Crystal	Space group	Case	Method	Remark	Result
ZrWMoS6	Cm	atomically thin sheet, 1L	rMS-RPBEl	-	ionisation energy 6.06 eV
Ba4SrAu5	P4/mmm	(110) surface, 11.0 Å film	DFT-HSE06	doubtful: it includes the strain energy of another functional's geometry	γ_surf 0.45 J/m2
Hf5Fe4Cu(101) surface	P4/mmm	12.1 Å thick layer	DFT-r2SCAN	-	avg. NN distance r_NN 2.606 angstrom; vertical distance between the film's topmost and bottommost nuclei 11.16 angstrom; shortest interatomic distance 2.449 angstrom
titanium orthosilicate	P-421m	-	DFT-PBEsol	without LO-TO splitting	highest phonon wavenumber at q = 0 (without LO–TO splitting) 857 cm⁻¹